Computed values

Crystal; Space group; Method; Shear modulus [GPa]; Young's modulus [GPa]; experimental value
orthorhombic BaAl₃; Cmcm; DFT (r2SCAN); 35; 84; -
monoclinic La₂Si₂As₂P₃H; P2₁; DFT-PBEsol; 40; 100; -
B1 PbTe; -; r2SCAN+rVV10; 28; 69; shear modulus = 22.6 GPa, Young's modulus = 56 GPa (cubic, polycrystal, 293 K, isotropic average from single-crystal data)
monoclinic Cd₄SbPI₂; Pc; r2SCAN+rVV10; 9; 24; -
monoclinic Li₃MgGeP₃; Cm; DFT (r2SCAN); 34; 84; -
cubic VRu₃C; Pm-3m; DFT (r2SCAN); 165; 413; -
orthorhombic RaHfTe₃; Pnma; r2SCAN+rVV10; 24; 61; -
hexagonal V₃AlB₈; P-6m2; DFT (r2SCAN); 153; 373; -
orthorhombic CoSnTa₂O₈; Immm; r2SCAN+U; 91; 238; -
triclinic ZnIn₂Ga₂As₄Te; P1; r2SCAN+rVV10; 33; 84; -
LiSc3Se4; I4/mmm; DFT (r2SCAN); 50; 122; -
orthorhombic LiSi₃As₃; Pnma; r2SCAN+rVV10; 23; 55; -
triclinic BaCrP₂O₇; P-1; r2SCAN+U; 31; 79; -
cubic CaLaAlSiO₆; F-43m; DFT (r2SCAN); 148; 363; -
orthorhombic KBiTiVO₆; Pma2; DFT (r2SCAN); 41; 101; -
orthorhombic RuGaAl; Fdd2; DFT (r2SCAN); 110; 276; -